1. monoclinic CCrNV (Cm): DFT (PBEsol) (remark: not the ground state) mean bond length between the V site and its 6 nearest neighbours 2.045 Å
2. monoclinic FeO5TiV (Cm): DFT (PBEsol) mean bond length between the V site and its 6 nearest neighbours 1.986 Å
3. monoclinic CNTaV (Cm): DFT (PBE) mean bond length between the V site and its 6 nearest neighbours 2.175 Å
4. monoclinic C5Ta3V2 (C2/m): r2SCAN meta-GGA mean bond length between the V site and its 6 nearest neighbours 2.167 Å